{"compound": "orthorhombic Hf0.5Zr0.5O2(100) on amorphous SiO2", "system": "Zr atom (bonded to 6 O at 1.96 to 2.43 Å; 2.6 Å from the defect's centre; 1.5 Å into the orthorhombic Hf0.5Zr0.5O2 from the interface) at an O vacancy with added 2 H (charge +4; 0.4 Å into the amorphous SiO2 from the interface) in a stack", "method": "PBEsol ΔSCF on HSE06 geometries", "remark": "atoms' shifts narrowly missed their lab check; one small model of the interface; the alloy is an ordered stand-in; the passivant doesn't stay bonded at the defect; a final state kept from drawing electrons into an empty level", "ΔEB(Zr 3d) relative to the same atom in the defect-free system [eV]": 1.20, "initial-state contribution to the Zr 3d core-level shift relative to the same atom without the defect [eV]": 1.30, "contribution of final-state screening to the zirconium 3d XPS shift compared with the same atom without the defect [eV]": -0.10}
{"compound": "hexagonal lanthanum oxide", "system": "pair made of zirconium at the lanthanum position and hydrogen in an interstitial position, charge +2, on the O site with 4 La at 2.37 to 2.45 Å, atom: Zr with 5 O at 2.03 to 2.14 Å and 1 H at 2.51 Å, part of the defect", "method": "r2SCAN ΔSCF", "remark": "such values missed their lab check, which had only other elements", "ΔEB(Zr 3d) relative to Zr_La (q = +1) [eV]": -0.10, "initial-state contribution to the Zr 3d core-level shift relative to substitutional Zr on the La site in charge state +1 [eV]": -0.21, "final-state component of the Zr 3d CLS (vs. Zr_La with q = +1) [eV]": 0.11}
{"compound": "amorphous ZrO2 on amorphous Al2O3", "system": "Zr atom (bonded to 6 O at 1.96 to 2.24 Å; 2.5 Å from the defect's centre; 0.7 Å into the amorphous ZrO2 from the interface) at an O vacancy (charge +2; 0.9 Å into the amorphous Al2O3 from the interface) in a stack", "method": "HSE06 ΔSCF", "remark": "atoms' shifts narrowly missed their lab check; one small model of the interface; includes a wider rearrangement of the stack; atoms move off their sites", "ΔEB(Zr 3d) referenced to the average line position inside the a-ZrO2 layer without the defect [eV]": 0.28}
{"compound": "monoclinic hafnium oxide", "system": "pair made of zirconium at the hafnium position and copper in an interstitial position, charge -1, atom: Zr with 7 O at 2.12 to 2.30 Å and 1 Cu at 2.58 Å, part of the defect", "method": "HSE06 ΔSCF on r2SCAN geometries", "remark": "such values missed their lab check, which had only other elements", "ΔEB(Zr 3d) relative to Zr_Hf (q = 0) [eV]": -1.77}
{"compound": "m-zirconia", "system": "gold at the zirconium position, charge -3, atom: Zr with 7 O at 1.97 to 2.39 Å and 1 Au at 2.84 Å, 2.8 Å from the defect", "method": "r2SCAN ΔSCF", "remark": "such values missed their lab check, which had only other elements", "Zr 3d core-level shift relative to the perfect crystal [eV]": -0.67, "initial-state contribution to the Zr 3d core-level shift relative to the perfect crystal [eV]": -0.53, "final-state term of the Zr 3d CLS (referenced to the defect-free bulk) [eV]": -0.14}
{"compound": "Hf0.5Zr0.5O2/SiO2 (IL)/Si(001)", "system": "Zr atom (bonded to 6 O at 1.98 to 2.30 Å; 2.4 Å from the defect's centre; 3.2 Å into the amorphous Hf0.5Zr0.5O2 from the SiO2/Hf0.5Zr0.5O2 interface nearest the channel's lower face) at an O vacancy (charge +2; 0.9 Å into the amorphous Hf0.5Zr0.5O2 from the SiO2/Hf0.5Zr0.5O2 interface nearest the channel's lower face) in a stack", "method": "HSE06 ΔSCF", "remark": "atoms' shifts narrowly missed their lab check; one small model of the interface; includes a wider rearrangement of the stack; atoms move off their sites; without the defect, a final state kept from drawing electrons into an empty level; a final state kept from drawing electrons into an empty level", "ΔEB(Zr 3d) relative to the same atom in the defect-free system [eV]": 0.00}